DFT results

crystal, symmetry, system, theory, ionization energy [eV]
Sb2S3, "C2/m, No. 12", "nanosheet, 2L", RPBE+D3(BJ), 5.7